{"formula": "Na7S2Cl3", "sg": "P3m1", "xc": "r2SCAN+rVV10", "magnetic moment [μB per atom]": 0.00}
{"formula": "BaPbF6", "sg": "C2/m", "xc": "r2SCAN+rVV10", "formation energy [eV per atom]": -2.98}